crystal, system, method, remark, vibrational frequency in the harmonic approximation [cm⁻¹]
amorphous SiO2 with 4.1 OH per nm², "loss peak (mostly the symmetric C-H stretch of CH3 bonded to N) in the infrared difference spectrum (after less before, reacting groups only, field normal to the surface, 20 cm-1 line width) of the step O-H* + (O)2Hf(NEtMe)2* → (O)3Hf(NEtMe)* + HNEtMe (earlier: Hf(NEtMe)4 binds at O-H and loses NEtMe as HNEtMe, then the grafted group loses NEtMe as HNEtMe to another O-H), 1.5 nm² cell", r2SCAN+rVV10, "such values missed their lab check in r2SCAN+rVV10; one small patch, and a learned potential made the glass; the product may have lower forms", 2948